Calculations on monoclinic (P21/c) Hf0.5Zr0.5O2 with La on 6.25% of the cation sites and W on 3.12% of the cation sites (stress-free, one quasi-random Zr15Hf14La2WO64 cell) with DFT-LDA (remark: not checked against measurements) yield a mean high-frequency relative permittivity of 5.23.
With r²SCAN+rVV10, we obtain for the reaction Si-O + HCl → Si-Cl + H-O of one molecule with one Si-O bond in amorphous HfSiO4 (at one 1.65 Å bond picked as typical, with the attacked Si bonded to 4 O, and the leaving O to 1 Si and 2 Hf at angles of 125° and 137° to the bond, at the transition state) (remark: a learned potential made the glass; the highest of 2 saddles; leaves out any barrier to the bond's final parting) a distance of the departing oxygen atom from the attacked silicon atom of 1.77 Å, a Si–Cl_mol distance at the attacked Si of 2.38 Å, a distance between the Cl of the molecule and the transferred H of 2.43 Å and a distance d(O–H) between the leaving and transferred atoms of 0.98 Å.
Calculations on the band of the symmetric Rh-N stretch of NH2 bonded to two Rh (2 modes per cell) at the reacting site after the step N2H4 → NH2* + NH2* (N2H4 dissociates at its N-N bond) on clean Rh(111) (simulation cell of 1.0 nm²) with rev-vdW-DF2 (remark: the product may have lower forms) yield an average bond length for the stretching mode of 2.067 Å.
With ωB97M-V/SMD//B3LYP-D4 with 12 explicit outer waters, we obtain for the reaction [Cu(H₂O)₄]⁺ + C₅H₁₀NO₂S⁻ ⇌ [Cu(C₅H₁₀NO₂S)(H₂O)₂] + 2 H₂O in aqueous solution (ligand, in any protonation state: L-methioninate) (remark: this method missed its lab check; the method's mean absolute error on like measurements is 2.5 log units) a log10 of the association constant at 25 °C of 8.8 and a standard Gibbs free energy of reaction at 25 °C of -50.4 kJ/mol.
With HSE06 on r²SCAN geometries, we obtain for an O atom (bonded to 1 In and 3 Zn; 3.09 Å from the defect) at an O vacancy (charge 0; the missing O was bonded to 1 In and 2 Zn; nearest metals Zn at 1.7 Å, In at 1.8 Å, Zn at 2.4 Å, In at 3.5 Å and In at 3.5 Å) in amorphous In-Zn-O with In:Zn = 2:1 (remark: such values missed their lab check; a learned potential made the glass; includes a lasting rearrangement of the glass) a NQCC C_Q for ¹⁷O of 1.80 MHz.
Calculations on the band of the wag of H bonded to two B (mixed with the motion of the slab's own bonds; Si-B stretch of BH bonded to B and Si; the lower in wavenumber of 2 such; one mode per cell) at the reacting site after the step Si-H* + B2H6 → Si-B2H5* + H2 on Si(100)-(2×1), with one H on each dimer atom (1.2 nm² cell) with DFT (PBEsol) (remark: the product may have lower forms) yield a harmonic vibrational frequency of 456 cm^-1.
With r²SCAN+rVV10, we obtain for wurtzite GaN with As on 2.08% of the anion sites (stress-free, Ga48N47As cell, uniform polarization reversal through the layered hexagonal structure) a mean anion displacement relative to the cations of 1.284 Å and an anion effective charge Z_eff averaged over its displacement of -2.97 e.
Calculations on interstitial H in amorphous Ga-Zn oxide (Ga:Zn = 1:5) (150-atom sample no. 2, Fermi level at the conduction band minimum, against ½H2) with HSE06 (relaxed in HSE06) (remark: a learned potential made the glass; not checked against measurements; includes a lasting rearrangement of the glass) yield a formation energy E_f at the most favorable site for OH with two neighboring trapped electrons at charge -1 of -0.10 eV.